Simulation summary

orthorhombic In₃AuNi₂ in #66, under an applied pressure of 2.5 GPa by DFT (LDA) → DOS within ~0.4 eV of E_F 0.438 states/eV per atom
monoclinic Pt₈GeSi₇ in #6, (100) biaxial strain, ε_∥ = +3%, ε_⊥ = 0 by DFT-PBEsol → DOS within ~0.4 eV of E_F 0.285 states/eV per atom, strain energy E_s 32.77 meV atom⁻¹, mean in-plane normal stress in the tension-positive convention 10.74 GPa
trigonal AlIn₃N₃As in #156 by DFT (r2SCAN) → DOS within ~0.4 eV of E_F 0.056 states/eV per atom
orthorhombic MoWNb₂S₈ in #25, biaxially strained by -2% in the (010) plane by r2SCAN+D3(BJ) → DOS within ~0.4 eV of E_F 0.414 states/eV per atom, strain energy E_s 13.12 meV atom⁻¹, mean in-plane normal stress in the tension-positive convention -5.760 GPa
tetragonal Co₈Mo₃Ti in #115, cell parameters taken from TiNb₃Co₈ by DFT-PBEsol → DOS within ~0.4 eV of E_F 1.629 states/eV per atom, spin polarization ratio near the Fermi energy -13.71 %, largest single-site spin moment (m_max) 0.633 μ_B
monoclinic NiCoHfSi₂ in #5 by DFT-PBE → DOS within ~0.4 eV of E_F 0.597 states/eV per atom
hexagonal Sb in #194 by rev-vdW-DF2 (remark: doubtful) → DOS within ~0.4 eV of E_F 0.456 states/eV per atom
RuCuAl4 in P4/nmm, -1% biaxial strain in the (001) plane by DFT-PBE → DOS within ~0.4 eV of E_F 0.426 states/eV per atom, strain energy E_s 1.766 meV atom⁻¹, mean in-plane normal stress in the tension-positive convention -1.417 GPa
TiMo2SnSe8 in C2/m, on the lattice of TiMo2SnS8 by optB86b-vdW → DOS within ~0.4 eV of E_F 0.460 states/eV per atom
orthorhombic W₃NbSe₈ in #25 by r2SCAN+rVV10 → DOS within ~0.4 eV of E_F 0.261 states/eV per atom
trigonal Al₃B₅N₈ in #156 by DFT (LDA) → DOS within ~0.4 eV of E_F 0.164 states/eV per atom
orthorhombic AlMg₁₀As in #38, -2.4% [010] uniaxial strain by MS2 → DOS within ~0.4 eV of E_F 0.380 states/eV per atom
orthorhombic Ti₄Zr₃N₇ in #71, biaxially strained by -1% in the (100) plane by DFT-PBE → DOS within ~0.4 eV of E_F 0.390 states/eV per atom, strain energy E_s 3.793 meV atom⁻¹, mean in-plane normal stress in the tension-positive convention -5.583 GPa
ReTcB4 in C2/m, -1.5% biaxial strain in the (001) plane by DFT-PBEsol → DOS within ~0.4 eV of E_F 0.210 states/eV per atom, strain energy E_s 11.07 meV atom⁻¹, mean in-plane normal stress in the tension-positive convention -13.34 GPa
trigonal Al₉Cu₂Ni₂Ti₂ in #156, shear strain of +2.25% between the [0001] and [112̄0] directions by DFT (r2SCAN) → DOS within ~0.4 eV of E_F 0.447 states/eV per atom, strain energy E_s 1.658 meV atom⁻¹, shearing stress 1.530 GPa
tetragonal IrRuO₄ in #113, biaxially strained by +3% in the (110) plane by DFT-PBEsol → DOS within ~0.4 eV of E_F 0.515 states/eV per atom, strain energy E_s 38.47 meV atom⁻¹, mean in-plane normal stress in the tension-positive convention 18.81 GPa